With DD-PBE0 on HSE06 geometries, we obtain for the La-Ta pair (La_Zr–Ta_Zr) in monoclinic zirconia (P2_1/c) (charge -1, spin 1/2, about C1 symmetry, nucleus: Ta with 7 O at 1.99 to 2.25 Å, part of the defect and with the most spin) (remark: transition-metal guests' couplings missed their lab check; much of the isotropic part may be the PAW potential's error; the PAW potential made test molecules' isotropic parts too large; the orbital term is left out, and may be large; the isotropic part lacks core polarization) a ¹⁸¹Ta isotropic hyperfine constant a of -494 MHz.